MgCd3O4 (Pm-3m) by PBE+D3(BJ) (remark: doubtful: the cell and its end members may not have kept one structure) -> energy of mixing from CdO and MgO in the Fm-3m structure 90.22 meV/atom
Mg3CdO4 (Pm-3m) by r2SCAN+D4 (remark: doubtful: it includes the strain energy of another functional's geometry) -> energy of mixing from CdO and MgO in the Fm-3m structure 154.8 meV/atom